Calculated properties

Compound  Symmetry  Case  Theory  Remark  Top optical phonon [cm⁻¹]
MoPt₄  I4/m  (001)-plane biaxial strain: +1%, cell clamped out of plane  DFT-HSE06  without LO-TO splitting  168